Computed values

With PBE0, we obtain for Ca4HfTi3Si4O20 [P-1] (remark: without LO-TO splitting) a highest Γ-point phonon frequency of 1018 cm^-1.

Calculations on OsGaAl [Fdd2] with HSEsol (remark: without LO-TO splitting) yield a highest Γ-point phonon frequency of 413 cm^-1.

With r2SCANh, we obtain for MgZn7Se8 [F-43m] (remark: without LO-TO splitting) a highest Γ-point phonon frequency of 311 cm^-1.

Calculations on NdY2Ta3O12 [C2/c] with r²SCAN (remark: without LO-TO splitting) yield a highest Γ-point phonon frequency of 833 cm^-1.

With HSE06, we obtain for Zr4TaN7 [C2/m] (remark: without LO-TO splitting) a highest Γ-point phonon frequency of 787 cm^-1.

Calculations on CaHf(BO3)2 [R-3] with r²SCAN (remark: without LO-TO splitting) yield a highest Γ-point phonon frequency of 1252 cm^-1.

Calculations on vaterite-type LuBO3 [C2/c] with PBE0 (remark: without LO-TO splitting) yield a highest Γ-point phonon frequency of 1240 cm^-1.

With r²SCAN, we obtain for CsRbHfWB2O9 [P21] (remark: without LO-TO splitting) a highest Γ-point phonon frequency of 1363 cm^-1.

With r2SCAN+U, we obtain for MgNiO2 [P4/mmm] (remark: without LO-TO splitting) a highest Γ-point phonon frequency of 523 cm^-1.

With r2SCAN+rVV10, we obtain for Rb2TiAs2 [Ibam] (remark: without LO-TO splitting) a highest Γ-point phonon frequency of 374 cm^-1.

With r2SCANh, we obtain for ZnTiMoO6 [P3] (remark: without LO-TO splitting) a highest Γ-point phonon frequency of 842 cm^-1.

Calculations on TiTa2O4N2 [P42/mnm] with r²SCAN (remark: without LO-TO splitting) yield a highest Γ-point phonon frequency of 911 cm^-1.